PBEsol ΔSCF on r2SCAN+rVV10 geometries run on clean RuAl(110) surface, surface Ru atom (bonded to 2 H, 6 Al and 4 Ru; 0.1 Å above the adsorbate-free surface's top heavy atom) beside reacted CoCp2 (split into C10H8Co (on Ru) and 2 × H (on Ru)), θ = 1.00 nm⁻² (remark: its lab check passed, but had no case like this; its calibration, in a metal, may not carry over; other products may be lower) finished: E_B(Ru 3d5/2) (E_F = 0, calibrated to one experimental line) = 278.83 eV
RPBE ΔSCF on r2SCAN+rVV10 geometries run on Ru(0001), with a quarter layer of O in hcp hollows (2×2), surface Ru atom (bonded to H and 9 Ru, and to Si of the adsorbate; 1.1 Å below the adsorbate-free surface's top heavy atom; one of 3 alike) beside reacted trisilylamine (split into H4NSi3 (on O and Ru) and 5 × H (on Ru)), coverage 0.99 per nm² (remark: its lab check passed, but had no case like this; other products may be lower) finished: E_B(Ru 3d5/2) (E_F = 0, calibrated to one experimental line) = 279.75 eV, Ru 3d5/2 binding energy shift relative to the substrate peak = -0.24 eV
HSE06 ΔSCF on r2SCAN+rVV10 geometries run on α-cristobalite SiO2 (101) with silanol number α_OH = 4.9 nm⁻² (single silanols), Ru atom (in C7H5O2Ru; bonded to 7 C, and to O of the surface) of the adsorbed product of the step O-H* + RuCpEt(CO)2 → O-Ru(C5H5)(CO)2* + C2H6, θ = 0.61 nm⁻² (remark: its lab check passed, but had no case like this; its calibration, in a metal, may not carry over; the product may have lower forms; less sure for a transition metal in a compound) finished: ruthenium 3d5/2 ionisation energy referred to the adsorbate-free surface's vacuum level after calibration against a single measured line = 288.45 eV